copper molybdenum telluride Cu2MoTe4 (I-42m, tetragonal)
functional: r2SCAN+rVV10 and r2SCAN
hole Frohlich coupling: 0.072
hole polaron binding: 1.2 meV
hole polaron mass: 0.44 m_e
mean longitudinal polar phonon: 16 meV

Zr3GeN (Cmcm, orthorhombic)
functional: DFT-r2SCAN
superconducting gap: 0.031 meV
London penetration depth: 71 nm
coherence length: 1900 nm
Sommerfeld coefficient with phonon enhancement: 7.2 mJ/(K² mol of formula units)
states of both spins at Fermi level: 0.45 per eV per atom
plasma energy: 3.2 eV